Computed values

wurtzite aluminium nitride (space group P6_3mc, #186), complex of B incorporated on the Al sublattice and interstitial N, charge 0, spin 1/2, about Cs symmetry, nucleus: Al with 4 N at 1.86 to 1.88 Å, 2.93 Å from the atom with the most spin by DD-PBE0 on HSE06 geometries (remark: the isotropic part lacks core polarization) => a_iso(²⁷Al) -10.2 MHz, ²⁷Al dipolar hyperfine coupling b (A_∥ = a_iso + 2b) 0.51 MHz
alpha-Al2O3 (space group R-3c), Mg on Al's site next to Mg on Al's site, charge +1, spin 3/2, about C1 symmetry, nucleus: Al with 6 O at 1.83 to 2.01 Å, 1.83 Å from the atom with the most spin, mean of 2 alike by DD-PBE0 on HSE06 geometries (remark: the ground state is unsure; the isotropic part lacks core polarization) => a_iso(²⁷Al) -8.53 MHz, ²⁷Al dipolar hyperfine coupling b (A_∥ = a_iso + 2b) 0.41 MHz